Calculated properties

- Al(iPr-amd)(CH3) adsorbed on Co(0001), iPr-amd: N,N'-diisopropylacetamidinate: RPBE//rev-vdW-DF2 (remark: the same calculation in rev-vdW-DF2 missed its lab check) formation energy (against Al(s), CH4(g), NH3(g) and H2(g)) 8.37 eV
- one N atom replacing one O atom in amorphous In-Ga-Zn oxide (In:Ga:Zn atomic ratio 3:2:1), at an O site originally bonded to Ga at 1.98 Å, Ga at 2.11 Å, In at 2.12 Å, In at 2.19 Å, Fermi level at the conduction band minimum, against ½N2 and ½O2: DFT (r2SCAN) (remark: a learned potential made the glass; not checked against measurements, and a related check on crystals missed; a single hole may be bound too weakly; one site in one model) formation energy (charge 0) 4.76 eV
- Nb(CH₃)₃Cl adsorbed on the Si-terminated NbSi₂(101̄2) surface: optB88-vdW//rev-vdW-DF2 (remark: the same calculation in rev-vdW-DF2 missed its lab check; some starts fell apart, so it may be short-lived) formation energy (against Nb(s), CH4(g), HCl(g) and H2(g)) 0.45 eV
- atomic N adsorbed on Si-terminated MnP-type RhSi(011) (axes b < a < c): r2SCAN+rVV10//rev-vdW-DF2 (remark: the same calculation in rev-vdW-DF2 missed its lab check) formation energy (against NH3(g) and H2(g)) 1.72 eV
- CH₂CC adsorbed on the Al/Sc-terminated Al₃Sc(111) surface: RPBE//rev-vdW-DF2 (remark: the same calculation in rev-vdW-DF2 missed its lab check) formation energy (against CH4(g) and H2(g)) 5.03 eV
- N_O defect in a-In-Zn-O (In/Zn = 1/3), at an O site originally bonded to In at 2.08 Å, In at 2.11 Å, Zn at 2.15 Å, In at 2.35 Å, Fermi level at the conduction band minimum, against ½N2 and ½O2: DFT (r2SCAN) (remark: a learned potential made the glass; not checked against measurements, and a related check on crystals missed; one site in one model) formation energy (charge +1) 3.68 eV, formation energy (charge -1) 4.32 eV
- CH₃N(CH)CH on Ni(111): RPBE//rev-vdW-DF2 (remark: the same calculation in rev-vdW-DF2 missed its lab check) formation energy (against CH4(g), NH3(g) and H2(g)) 4.99 eV
- CH₃C(CH₂)CH₂ on Mo(321): RPBE//rev-vdW-DF2 (remark: the same calculation in rev-vdW-DF2 missed its lab check) formation energy (against CH4(g) and H2(g)) 2.81 eV
- interstitial H near the a-SiO₂/a-InGaZnO₄ interface (model 2), 4.0 Å into the amorphous SiO2 from interface 2, bonded to 1 O at charge +1, bonded to 1 Si at charge -1, Fermi level at the VBM of amorphous InGaZnO4, against H2 molecules: hybrid DFT (HSE06) (remark: one site in one model; not checked against measurements) formation energy (charge 0) 2.31 eV, formation energy (charge -1) 4.84 eV
- O at an interstitial site in amorphous In-Ga-Zn oxide (In:Ga:Zn = 1:4:1 at. ratio), at a site where it rests at charge 0 as a peroxide ion, with O bonded to In at 2.17 Å, In at 2.23 Å, and O bonded to Ga at 1.93 Å, Ga at 2.02 Å, Fermi level at the conduction band minimum, against ½O2: DD-PBE0 (remark: a learned potential made the glass; not checked against measurements, and a related check on crystals missed; one site in one model) formation energy (charge 0) 0.95 eV, formation energy (charge -2) -2.26 eV
- N_O defect in a-Ga-Zn-O (Ga/Zn = 5/1), at an O site originally bonded to Ga at 1.81 Å, Ga at 1.84 Å, Zn at 2.08 Å, Fermi level at the conduction band minimum, against ½N2 and ½O2: HSE06 (relaxed in HSE06) (remark: a learned potential made the glass; not checked against measurements, and a related check on crystals missed; one site in one model) formation energy (charge +1) 6.55 eV, formation energy (charge 0) 4.72 eV, formation energy (charge -1) 3.21 eV
- nitrogen incorporated in place of oxygen in a low-density amorphous InGaZnO₄ network (mass density 5.24 g/cm³), at an O site originally bonded to Ga at 1.81 Å, Ga at 1.86 Å, Zn at 2.00 Å, Fermi level at the conduction band minimum, against ½N2 and ½O2: hybrid DFT (HSE06) (remark: a learned potential made the glass; not checked against measurements, and a related check on crystals missed; one site in one model; includes a lasting rearrangement of the glass) formation energy (charge +1) 6.11 eV
- P2 adsorbed on the Ni/Si-terminated NiSi(111) surface: rev-vdW-DF2 (remark: this method missed its lab check) formation energy (against PH3(g) and H2(g)) -1.77 eV
- CHCHCH* on Si-terminated C54-TiSi₂(111): RPBE//rev-vdW-DF2 (remark: the same calculation in rev-vdW-DF2 missed its lab check) formation energy (against CH4(g) and H2(g)) 4.01 eV
- CHCC adsorbed on the Si-terminated NiSi₂(111) surface: rev-vdW-DF2 (remark: this method missed its lab check) formation energy (against CH4(g) and H2(g)) 5.39 eV
- Ti(N(CH3)2)3Cp adsorbed on Si-terminated TiSi(210) (axes b < c < a): rev-vdW-DF2 (remark: this method missed its lab check) formation energy (against Ti(N(CH3)2)3Cp(g)) -1.19 eV, formation energy (against Ti(s), CH4(g), NH3(g) and H2(g)) 8.18 eV